DFT results

DFT (r2SCAN) gives Ag2KPTe4 (I-42m, #121) (remark: without LO-TO splitting) a maximum zone-center phonon frequency (no LO-TO splitting) of 332 cm-1.
DFT-PBEsol predicts that Al<sub>2</sub>AsSb (P3m1, No. 156) (-1.2% (10-10) biaxial strain) (remark: without LO-TO splitting) has a maximum zone-center phonon frequency (no LO-TO splitting) of 363 cm-1.
DFT (r2SCAN) predicts that NbTaAl (Imma) (remark: without LO-TO splitting) has a maximum zone-center phonon frequency (no LO-TO splitting) of 504 cm-1.
DFT (r2SCAN) predicts that Ge<sub>3</sub>PtSr (I4mm, No. 107) (uniaxial strain ∥ [001]: +3.6%, transverse dimensions constant) (remark: without LO-TO splitting) has a maximum zone-center phonon frequency (no LO-TO splitting) of 210 cm-1.
DFT (r2SCAN) predicts that AlLuMgY (F-43m, No. 216) (remark: without LO-TO splitting) has a maximum zone-center phonon frequency (no LO-TO splitting) of 247 cm-1.
DFT (r2SCAN) predicts that Cu2InGaTe4 (I-42m) (remark: without LO-TO splitting) has a maximum zone-center phonon frequency (no LO-TO splitting) of 214 cm-1.
hybrid DFT (HSE06) gives CrTi<sub>4</sub> (I4/m, No. 87) (remark: without LO-TO splitting) a maximum zone-center phonon frequency (no LO-TO splitting) of 302 cm-1.
DFT-PBEsol predicts that orthorhombic B19 nickel titanium (remark: doubtful: it relaxed to a cell whose proportions differ from the given one's by over 8%; without LO-TO splitting) has a maximum zone-center phonon frequency (no LO-TO splitting) of 266 cm-1.